## LaPtSi2 (Cmcm), structure optimized with r2SCAN, axes chosen so that b > a > c
r2SCAN results
ρλ along the a axis at constant λ: 14.8 ×10⁻¹⁶ Ω m²
ρ₀λ product along b (constant mean free path approximation): 28.8 ×10⁻¹⁶ Ω m²
ρ₀λ product along c (constant mean free path approximation): 14.0 ×10⁻¹⁶ Ω m²
ρλ product (constant mean free path, from the direction-averaged conductivity): 17.3 ×10⁻¹⁶ Ω m²